Formula, System, Theory, Remark, Result
clean Ge(100)-p(2×2) with asymmetric dimers, "etch step Br2(g) → 2 Br (each on 1 Ge) (Br2 breaking its Br-Br bond), A_cell = 1.28 nm²", HSE06-D3(BJ)//r²SCAN+rVV10, not checked against measurements, reaction energy ΔEr (product relative to isolated reactants) -3.87 eV
"loss of one H atom from adsorbed CH3C(CH3)N to the surface, forming CH3C(CH2)N* and H*, on Si-terminated TaSi2(10-12)", -, RPBE//rev-vdW-DF2, not checked against measurements; the surface itself rearranges, reaction energy at infinite separation of the adsorbed species 0.51 eV
SiH2CH3(ads) → SiHCH3(ads) + H(ads) on the Mo(110) surface, -, rev-vdW-DF2, not checked against measurements, reaction energy at infinite separation of the adsorbed species -0.38 eV
reaction of adsorbed NH3 with adsorbed O to give adsorbed NH2 and adsorbed OH on Ir(111) pre-covered with 7.8 O atoms per nm², slab cell with a surface area of 1.03 nm², RPBE//rev-vdW-DF2, not checked against measurements, reaction energy at infinite separation of the adsorbed species 0.68 eV
reaction step from WCl5* and AlH3* to AlH3Cl* and WCl4* on the W(110) facet, -, rev-vdW-DF2, this method puts whole depositions too far uphill, reaction energy at infinite separation of the adsorbed species -0.84 eV
cyclo[C(C(C)(CH2))CCHC(CH3)(O)CHCH]* → cyclo[C(C(C)(CH2))CCC(CH3)(O)CHCH]* + H* on Ru(10-11), -, optB88-vdW//rev-vdW-DF2, not checked against measurements, reaction energy at infinite separation of the adsorbed species -0.06 eV
"Si0.5Ge0.5(100)-(2×1), with one H on each dimer atom", "etch step H(g) → H (on the site's own Si), with the surface's Ge-Si parted (the first reaction of H• near the Si-Ge dimer bond of (*Ge)(*GeH)(*Si)SiH), at a site where one Si atom starts bonded to H at 1.49, Si at 2.36, Ge at 2.40, Ge at 2.45 Å, 1.22 nm² cell", rev-vdW-DF2//r²SCAN+rVV10, not checked against measurements; one random arrangement of the alloy, ΔE from the separated reactants to the product -1.23 eV
reaction iPr-dad* → CH3CH(CH2)NCHCHNCH(CH3)CH3* + H* on Ni-terminated δ-Ni2Si(100) (axes b < a < c), "iPr-dad: 1,4-diisopropyl-1,4-diazabutadiene", r²SCAN+rVV10//rev-vdW-DF2, not checked against measurements, reaction energy at infinite separation of the adsorbed species 0.81 eV
clean (100)-oriented TiN surface, "reaction MoOCl4 → MoOCl3* + Cl* at a full inhibitor layer of butanethiol (bound by BuSH → C4H9S* + ½ H2; 5.6 per nm²), less one molecule per cell,, in-plane cell area 1.78 nm²", r²SCAN+rVV10, "not checked against measurements; other bonds change too; the inhibitors move aside, over an unknown barrier; the reference layer relaxed to a lower form", ΔEr for forming the adsorbed products from the non-interacting reactants -2.10 eV
CF3C(O)2CHC(O)O* → CF3C(O)O* + CHC(O)O* on Cu(111), -, optB88-vdW//rev-vdW-DF2, not checked against measurements, reaction energy at infinite separation of the adsorbed species -0.34 eV
α-AlF3(01-12) plus one AlF3 unit, "ligand transfer F* + BCl3 → Cl* + BFCl2, which hands Cl to the added Al atom (originally bonded to 5 F; already with 2 Cl in place of as many F), 1.92 nm² slab cell", RPBE//r²SCAN+rVV10, not checked against measurements; other bonds change too, E(adsorbed products) − E(separated reactants) 0.78 eV
a-SiO2 slab with 4.1 surface OH per nm², "reaction OH* + iPrOH → OiPr* + H2O (iPrOH = isopropanol), in-plane cell area 1.45 nm²", HSE06-D3(BJ)//r²SCAN+rVV10, not checked against measurements; one patch of a glass that a learned potential made; the slab has a lower form, "reaction energy to the fully separated products, referenced to the separated reactants -0.16 eV"
CH3C(O)CHCHCHCH* + O* -> CH2C(O)CHCHCHCH* + OH* on Rh (111), -, rev-vdW-DF2, not checked against measurements, reaction energy at infinite separation of the adsorbed species 0.02 eV
dissociation of Co(CH3N(CH3)CH2CHN(CH3)CH3)* into Co* and CH3N(CH3)CH2CHN(CH3)CH3* on Si-terminated CoSi2(111), -, r²SCAN+rVV10//rev-vdW-DF2, this method puts whole depositions too far uphill, reaction energy at infinite separation of the adsorbed species -0.11 eV
dissociation of adsorbed CH2OH into adsorbed CH2 and OH on the Al-terminated Al3Ta(110) surface, -, optB88-vdW//rev-vdW-DF2, not checked against measurements, reaction energy at infinite separation of the adsorbed species -1.44 eV
hydroxylated α-Al2O3(0001) with 15.3 bridging OH/nm², "reaction O-H* + O-BCl2* → (O)2BCl* + HCl (later ligand exchange; following O-H* + BCl3 → O-BCl2* + HCl; the grafted B is bonded to one O of the surface), in-plane supercell area 1.37 nm²", RPBE//r²SCAN+rVV10, not checked against measurements, reaction energy to the separated products -0.25 eV; pre-desorption reaction energy (to adsorbed products) -0.46 eV; E_des (product) 0.20 eV
surface decomposition of NH2* to NH* + H* on the Si termination of tetragonal-phase MoSi2(112), -, r²SCAN+rVV10//rev-vdW-DF2, not checked against measurements, reaction energy at infinite separation of the adsorbed species -0.12 eV
Pt(111) with 0.9 F/nm² on the terrace, "etch step *PtF5 + *F → PtF6(g) (the Pt is an adatom, and takes F from the terrace), 1.07 nm² slab cell", r²SCAN+rVV10, not checked against measurements; its electronic state is in doubt; other bonds change too; the open-shell product is less sure, reaction energy to the separated products 4.03 eV; reaction energy of the product desorption step 3.93 eV; desorption energy of the gaseous product relative to its most stable adsorbed state found 3.84 eV
the reaction Mo(N(CH3)2)2* → Mo(N(CH3)2)* + N(CH3)2* on Mo/N-terminated β-Mo2N(001), -, RPBE//rev-vdW-DF2, this method puts whole depositions too far uphill, reaction energy at infinite separation of the adsorbed species 0.90 eV
the reaction Ru(C2H5)F4* → Ru(C2H4)F4* + H* on Al-terminated RuAl(100), -, optB88-vdW//rev-vdW-DF2, this method puts whole depositions too far uphill, reaction energy at infinite separation of the adsorbed species -0.05 eV
hydrogenated amorphous silicon carbide (SiC:H) with 42% H (modelled as Si40C44H60), "reaction Si-H + NH3 → Si-NH2 + H2 of one molecule with one Si-H bond, at one 1.49 Å bond picked as typical, with the attacked Si bonded to 1 H, 2 C and 1 Si, and the leaving H to 1 Si", r²SCAN+rVV10, this method missed its lab check on reaction energies; the glass is a bond-switching model, "ΔEr (free gas + empty glass → reacted glass + free gaseous byproduct, < 0 if favorable) -0.20 eV"
amorphous Ta2O5, "reaction Ta-O + NH3 → Ta-NH2 + H-O of one molecule with one Ta-O bond, at one 2.07 Å bond picked as typical, with the attacked Ta bonded to 6 O, and the leaving O to 3 Ta at angles of 106° and 106° to the bond", rev-vdW-DF2 on r²SCAN+rVV10 geometries, the same calculation in r2SCAN+rVV10 missed its lab check on reaction energies; a learned potential made the glass; other bonds change too; the search is unsure in glasses with a metal; the attacked bond doesn't fully break, "energy change on reaction, starting from the free gas and the gas-free glass (negative when favoured) 1.68 eV"
β-Si3N4(0001) with 6.0 OH/nm² and 6.0 NH/nm², "reaction O-H* + Mo(NtBu)2(NMe2)2 → O-Mo(NtBu)(NHtBu)(NMe2)2* (Mo(NtBu)2(NMe2)2 = bis(tert-butylimido)bis(dimethylamido)molybdenum), in-plane cell area 1.50 nm²", rev-vdW-DF2//r²SCAN+rVV10, not checked against measurements; the slab has a lower form, ΔEr for forming the adsorbed products from the non-interacting reactants -1.00 eV
CCHCCHCO* → CHCCHC* + CO* on Co(0001), -, RPBE//rev-vdW-DF2, not checked against measurements, reaction energy at infinite separation of the adsorbed species -0.76 eV
organosilicate glass (SiCOH) with CH2 as a quarter of its bridges (modelled as Si32C16O48H32), "reaction Si-O + H2 → Si-H + H-O of one molecule with one Si-O bond, lowest found in a search over such bonds", rev-vdW-DF2 on r²SCAN+rVV10 geometries, the same calculation in r2SCAN+rVV10 missed its lab check on reaction energies; the glass is a bond-switching model, "energy change on reaction, starting from the free gas and the gas-free glass (negative when favoured) 0.74 eV"
bare monoclinic HfO2(-111), "reaction Hf(NEtMe)4 → Hf(NEtMe)3* + NEtMe* (dissociative adsorption), 1.31 nm² cell", RPBE//r²SCAN+rVV10, not checked against measurements, "ΔE_rxn from the separated reactants to the product 1.03 eV; energy change from the separated reactants to the product, at the best site located 0.00 eV"